First-principles data

| compound | system | theory | remark | non-dissociative adsorption energy (negative if bound) [eV] |
|---|---|---|---|---|
| amorphous Ta2O5 with 4.7 OH per nm² | HfCl4 adsorbed on a full inhibitor layer of (dimethylamino)trimethylsilane (bound by SiMe3(NMe2) + H* → SiC3H9* + C2H7N; 3.9 per nm²), less one molecule per cell,, 1.27 nm² cell | ωB97M-V//r2SCAN+rVV10 | not checked against measurements; one patch of a glass that a learned potential made; the slab has a lower form | -0.98 |
| hydroxylated monoclinic ZrO2(-111), with 4.5 bridging OH per nm² | HfCl4 adsorbed on a full inhibitor layer of acetylacetone (enol) (bound by Hacac + OH* → C5H7O2* + H2O; 3.0 per nm²), less one molecule per cell,, 1.33 nm² cell | rev-vdW-DF2//r2SCAN+rVV10 | not checked against measurements; the reference layer relaxed to a lower form | -1.65 |
| amorphous SiO₂ with a methylated surface, used as a model of SiOCH, having 2.8 Si-CH₃ and 1.4 OH per square nanometer | NH3 adsorbed on a full inhibitor layer of acetic acid (bound by AcOH + OH* → C2H3O2* + H2O; 0.7 per nm²), surface cell area 1.45 nm² | r2SCAN+rVV10 | this method missed its lab check on layers' densities and losses; one patch of a glass that a learned potential made; the slab may have a lower form | -0.36 |
| amorphous HfO₂ surface bearing 6.7 OH groups per nm² | (tert-butyl)(dimethylamino)dimethylsilane adsorbed, surface cell area 1.19 nm² | HSE06-D3(BJ)//r2SCAN+rVV10 | not checked against measurements; one patch of a glass that a learned potential made | -1.33 |
| W (110), bare | bis(ethylbenzene)molybdenum adsorbed on a full inhibitor layer of bis(dimethylamino)dimethylsilane (bound by SiMe2(NMe2)2 → SiC4H12N* + C2H6N*; 1.3 per nm²), surface cell area 1.48 nm² | optB88-vdW//r2SCAN+rVV10 | not checked against measurements; a structure isn't fully relaxed | -0.98 |
| amorphous Si₃N₄ with 4.3 NH₂ and 4.3 NH per 100 Å² of surface | tetrakis(dimethylamido)hafnium adsorbed on a full inhibitor layer of dichlorodimethylsilane (bound by SiMe2Cl2 + H* → SiC2H6Cl* + HCl; 2.6 per nm²), less one molecule per cell,, surface cell area 1.16 nm² | r2SCAN+rVV10 | not checked against measurements; one patch of a glass that a learned potential made; the slab has a lower form | -0.89 |
| H-capped silicon (100)-(2×1) surface, one H on each atom of the dimers | Hf(NO3)4 adsorbed, surface cell area 1.18 nm² | r2SCAN+rVV10 | not checked against measurements; a lower, reacted state exists | -0.54 |
| Ru (0001), bare | tetrakis(dimethylamido)hafnium adsorbed on a full inhibitor layer of acetylacetone (enol) (bound by Hacac → C5H7O2* + ½ H2; 2.5 per nm²), surface cell area 1.57 nm² | r2SCAN+rVV10 | not checked against measurements | -0.98 |